Calculated properties

compound & space group & case & functional & atomic volume [Å³/atom] \\
\hline
MnAg5 & Cmmm & - & PBEsol & 16 \\
orthorhombic IrGa2O6 & Pnnm, No. 58 & -2% uniaxial strain along [100] & MACE-MPA-0 (machine-learned potential) & 11 \\
tetragonal CaAgTeF & P4/nmm, No. 129 & -0.5% uniaxial strain along [001] & HSE06 & 21 \\
L10 NiPt & P4/mmm, No. 123 & +1.2% biaxial strain in the (100) plane & PBEsol & 13 \\
Ga2CrTeO8 & Cmmm & - & PET-OMat-S (machine-learned potential) & 11 \\
In2Ga2PSb3 & P3m1 & at 2 GPa & r2SCAN0 & 28 \\
rhombohedral SrGeH6 & R-3m, No. 166 & - & SOGGA & 10 \\
tetragonal LiLaO2 & P4/nmm, No. 129 & - & mBEEF & 14 \\